Calculated properties

- amorphous SiO2 with 4.1 OH per nm², reaction O-H* + O-NbCl4* → (O)2NbCl3* + HCl (later ligand exchange; following O-H* + NbCl5 → O-NbCl4* + HCl; the grafted Nb is bonded to one O and one OH of the surface), 1.45 nm² cell: ωB97M-V//r2SCAN+rVV10 with a CCSD(T) cluster correction (remark: r2SCAN+rVV10 missed its lab check on barriers; a higher saddle may lie on the way; one patch of a glass that a learned potential made) activation energy 0.65 eV, reverse activation energy from the adsorbed products 0.25 eV, overall activation energy, largest rise from any state to a later one, with desorption included 0.76 eV